With PBEsol, we obtain for orthorhombic ZrTaC2 (Pmm2) (-0.75% biaxial strain in the (001) plane) a longest C–X distance (X = first-shell neighbor) of 2.338 Å and an εzz (z normal to the (001) plane) of 0.451 %.